First-principles data

PrRbTe4 (P4/nbm) / HSE06 / highest principal lattice thermal conductivity at room temperature from the Peierls–Boltzmann equation with the HSE06 hybrid functional 1.28 W/(m·K)
Zr3Ca2O8 (C2/m) / HSE06 / highest principal lattice thermal conductivity at room temperature from the Peierls–Boltzmann equation with the HSE06 hybrid functional 7.42 W/(m·K)
Li2PtO2 (Immm), temperature: 300 / HSE06 / highest principal lattice thermal conductivity at room temperature from the Peierls–Boltzmann equation with the HSE06 hybrid functional 27.02 W/(m·K) / HSE06-BTE average κ_lat at room temperature with no isotope scattering 14.84 W/(m·K) / HSE06-BTE ratio of four-phonon to total scattering for heat-conducting modes at room temperature 13.0 % / cutoff MFP giving half of the total lattice thermal conductivity at room temperature by the BTE with the HSE06 hybrid functional 28.5 nm / lattice thermal conductivity κ_a at room temperature (Boltzmann transport, HSE06 hybrid functional) 27.02 W/(m·K) / κ_L along b at room temperature (BTE, HSE06) 7.43 W/(m·K)
NbI2Cl2 (Immm), temperature: 300 / HSE06+D3 / highest principal lattice thermal conductivity at room temperature from the Peierls–Boltzmann equation with the HSE06 hybrid functional 4.37 W/(m·K) / HSE06-BTE average κ_lat at room temperature with no isotope scattering 2.21 W/(m·K) / HSE06-BTE ratio of four-phonon to total scattering for heat-conducting modes at room temperature 17.9 % / cutoff MFP giving half of the total lattice thermal conductivity at room temperature by the BTE with the HSE06 hybrid functional 27.1 nm / lattice thermal conductivity κ_a at room temperature (Boltzmann transport, HSE06 hybrid functional) 4.37 W/(m·K) / κ_L along b at room temperature (BTE, HSE06) 1.20 W/(m·K)
ordered SrSe0.5S0.5 (R-3m), temperature: 300 / HSE06 / highest principal lattice thermal conductivity at room temperature from the Peierls–Boltzmann equation with the HSE06 hybrid functional 6.39 W/(m·K) / HSE06-BTE average κ_lat at room temperature with no isotope scattering 6.37 W/(m·K) / HSE06-BTE ratio of four-phonon to total scattering for heat-conducting modes at room temperature 10.1 % / cutoff MFP giving half of the total lattice thermal conductivity at room temperature by the BTE with the HSE06 hybrid functional 29.5 nm / lattice thermal conductivity κ_a at room temperature (Boltzmann transport, HSE06 hybrid functional) 6.21 W/(m·K) / κ_L along b at room temperature (BTE, HSE06) 6.21 W/(m·K)
PaLuSr2O6 (P21/c) / HSE06 / highest principal lattice thermal conductivity at room temperature from the Peierls–Boltzmann equation with the HSE06 hybrid functional 3.64 W/(m·K)
ordered Mg0.5Cd0.25Zn0.25O (I-42m) / HSE06 / highest principal lattice thermal conductivity at room temperature from the Peierls–Boltzmann equation with the HSE06 hybrid functional 27.99 W/(m·K)
zinc-blende BeO / HSE06 / highest principal lattice thermal conductivity at room temperature from the Peierls–Boltzmann equation with the HSE06 hybrid functional 468.40 W/(m·K)